ωB97X-D3(BJ) predicts that the gas-phase ligand exchange Ti(N(CH3)2)2Cl2 + Al(CH3)3 → Ti(N(CH3)2)2(CH3)Cl + Al(CH3)2Cl has a transition-state entropy at 298 K and 1 bar (relative to the separated reactants, singlet path, step 1 of 2) of -208.4 J/(mol K) and a zero-point contribution to the transition-state enthalpy (relative to the separated reactants, singlet path, step 1 of 2) of 7.4 kJ/mol.

ωB97X-D3(BJ) gives the gas-phase ligand exchange Co(EtCp)2 + AlH3 → CoH(EtCp) + AlH2(EtCp) a transition-state entropy at 298 K and 1 bar (relative to the separated reactants, quartet path, step 1 of 2) of -139.4 J/(mol K) and a zero-point contribution to the transition-state enthalpy (relative to the separated reactants, quartet path, step 1 of 2) of 6.0 kJ/mol.

ωB97X-D3(BJ) predicts that the gas-phase formation of W(C2H5)(CH3)5 and Zn(C2H5)(CH3) from W(CH3)6 and Zn(C2H5)2 via ligand exchange has a transition-state entropy at 298 K and 1 bar (relative to the separated reactants, singlet path, step 2 of 2) of -220.1 J/(mol K) and a zero-point contribution to the transition-state enthalpy (relative to the separated reactants, singlet path, step 2 of 2) of 10.9 kJ/mol.

ωB97X-D3(BJ) (ωB97X-V for some structures) predicts that the gas-phase metathesis WCl6 + Al(N(CH3)2)3 → W(N(CH3)2)Cl5 + Al(N(CH3)2)2Cl has a transition-state entropy at 298 K and 1 bar (relative to the separated reactants, singlet path, step 1 of 2) of -171.4 J/(mol K) and a zero-point contribution to the transition-state enthalpy (relative to the separated reactants, singlet path, step 1 of 2) of -0.5 kJ/mol.